Mn$_3$CoNi$_{12}$ in P4/mmm, #123
functional: DFT (r2SCAN)
density of states within about 0.4 eV of the Fermi level: 0.704 states/eV per atom
spin polarisation near the Fermi level: -51.95 %
largest spin moment on one atom: 3.646 μB

La$_6$GeTe$_3$S$_2$ in C2/m, #12, ε_[010] = -1.2%, uniaxial
functional: EV93
density of states within about 0.4 eV of the Fermi level: 0.501 states/eV per atom

CaGaSn in P6$_3$/mmc, #194, under 1 GPa pressure
functional: hybrid DFT (HSE06)
remark: doubtful
density of states within about 0.4 eV of the Fermi level: 0.113 states/eV per atom

CoAu3In3Sn in Pmm2, spins alternating (100) planes
functional: DFT (r2SCAN)
density of states within about 0.4 eV of the Fermi level: 0.436 states/eV per atom
largest spin moment on one atom: 1.442 μB

Y$_5$Nb$_2$O$_{12}$ in C2/m, #12
functional: DFT (PBEsol)
density of states within about 0.4 eV of the Fermi level: 0.076 states/eV per atom

Ti$_4$Ru$_3$ in R$\bar{3}$, #148, at the lattice parameters of Ti$_4$Co$_3$
functional: hybrid DFT (HSE06)
density of states within about 0.4 eV of the Fermi level: 0.516 states/eV per atom

monoclinic YMn3Ga9 in C2/m, no. 12, uniaxially strained by +3% along [001]
functional: hybrid DFT (HSE06)
density of states within about 0.4 eV of the Fermi level: 0.318 states/eV per atom
spin polarisation near the Fermi level: -26.25 %
largest spin moment on one atom: 3.576 μB

Ta$_4$CoNi in Cccm, #66
functional: MS-B86bl
density of states within about 0.4 eV of the Fermi level: 0.889 states/eV per atom

Au$_3$InSb$_2$ in Cmcm, #63, ε_[100] = +2%, uniaxial
functional: hybrid DFT (HSE06)
density of states within about 0.4 eV of the Fermi level: 0.310 states/eV per atom

Bi$_2$SbS$_4$ in Imma, #74, ε_[100] = -1%, uniaxial
functional: DFT (LDA)
density of states within about 0.4 eV of the Fermi level: 0.329 states/eV per atom

W$_2$Au$_{10}$Zn$_3$Pd in Amm2, #38, -1% biaxial strain parallel to (001)
functional: BEEF-vdW
density of states within about 0.4 eV of the Fermi level: 0.498 states/eV per atom

Y$_5$ScSb$_6$ in C2/m, #12, -0.75% biaxial strain parallel to (001)
functional: HLE17
density of states within about 0.4 eV of the Fermi level: 0.126 states/eV per atom

Sc$_3$SbTe$_2$ in C2/c, #15
functional: vdW-DF2
density of states within about 0.4 eV of the Fermi level: 0.741 states/eV per atom

Ti$_3$VC$_2$P$_2$ in P$\bar{3}$m1, #164, ε_[0001] = +3.6%, uniaxial
functional: r²SCAN-L
density of states within about 0.4 eV of the Fermi level: 0.471 states/eV per atom

ZrCoGe in Pnma, #62, +1% equibiaxial strain in (001), other strain components zero
functional: hybrid DFT (HSE06)
density of states within about 0.4 eV of the Fermi level: 0.460 states/eV per atom
energy relative to the unstrained cell: 3.511 meV/atom
mean in-plane stress, positive in tension: 3.648 GPa

HgVS$_2$ in Pmc2$_1$, #26, spin-restricted
functional: DFT (LDA)
density of states within about 0.4 eV of the Fermi level: 0.612 states/eV per atom

YZrTiNi$_9$ in R3m, #160
functional: r²SCAN+SOC
density of states within about 0.4 eV of the Fermi level: 1.028 states/eV per atom

ZrMo$_6$P$_4$ in P$\bar{6}$m2, #187
functional: DFT (r2SCAN)
density of states within about 0.4 eV of the Fermi level: 0.650 states/eV per atom

Al8IrNi2Rh4Ru in Imm2
functional: optB86b-vdW
density of states within about 0.4 eV of the Fermi level: 0.378 states/eV per atom

Cs$_2$CrClBr$_5$ in I4mm, #107, spin-restricted
functional: DFT (PBEsol)
density of states within about 0.4 eV of the Fermi level: 0.906 states/eV per atom
energy relative to the ferromagnetic start: 886.2 meV per Cr atom

Pt$_3$PdSe$_8$ in R$\bar{3}$m, #166
functional: r²SCAN-L
density of states within about 0.4 eV of the Fermi level: 0.150 states/eV per atom

LuCu$_6$N$_8$ in Fm$\bar{3}$m, #225
functional: PBEsol+SOC
remark: doubtful: the run may have ended in a false, metastable or unconverged electronic or spin state
density of states within about 0.4 eV of the Fermi level: 0.613 states/eV per atom
largest spin moment on one atom: 0.000 μB

CaMg$_5$ZnCu in C2/m, #12
functional: DFT (PBEsol)
density of states within about 0.4 eV of the Fermi level: 0.460 states/eV per atom
energy relative to the Imm2 order: 1.350 meV/atom

Nb$_7$C$_2$N$_5$ in Immm, #71, -2% biaxial strain parallel to (010)
functional: SCAN+rVV10
density of states within about 0.4 eV of the Fermi level: 0.412 states/eV per atom

Ga$_6$As$_3$Sb$_2$Bi in C2/m, #12, at the lattice parameters of Sc$_6$As$_3$Sb$_2$Bi
functional: DFT (PBEsol)
density of states within about 0.4 eV of the Fermi level: 0.483 states/eV per atom

Ti3Ru2Ir in I4/mmm
functional: optPBE-vdW
density of states within about 0.4 eV of the Fermi level: 0.986 states/eV per atom

AgSn$_2$Sb in R$\bar{3}$m, #166, P2/m atomic arrangement with 50% mixed pairs
functional: DFT (PBEsol)
remark: doubtful
density of states within about 0.4 eV of the Fermi level: 0.450 states/eV per atom
energy relative to the R-3m order: -0.002 meV/atom

Ba$_3$La$_6$CoCu$_2$ in P$\bar{3}$1m, #162, P$\bar{3}$1m atomic arrangement with 67% mixed pairs
functional: DFT (r2SCAN)
density of states within about 0.4 eV of the Fermi level: 1.500 states/eV per atom

YFeZn$_5$ in P4/mmm, #123
functional: hybrid DFT (HSE06)
remark: not the ground state
density of states within about 0.4 eV of the Fermi level: 0.448 states/eV per atom
largest spin moment on one atom: 2.966 μB

CoPd$_3$Ge$_2$ in P3m1, #156, at the lattice parameters of CoNi$_3$Ge$_2$
functional: DFT (PBEsol)
density of states within about 0.4 eV of the Fermi level: 0.462 states/eV per atom

Na$_2$CoSe$_2$ in Ibam, #72, ↑↑↓ spin order
functional: DFT (r2SCAN)
density of states within about 0.4 eV of the Fermi level: 0.432 states/eV per atom
spin polarisation near the Fermi level: -30.80 %
largest spin moment on one atom: 2.288 μB
energy relative to the parallel start: -6.203 meV per Co atom

Nb$_2$Sn$_3$Se$_{10}$ in C2/m, #12, at the lattice parameters of Nb$_2$Sn$_3$S$_{10}$
functional: rVV10
density of states within about 0.4 eV of the Fermi level: 0.341 states/eV per atom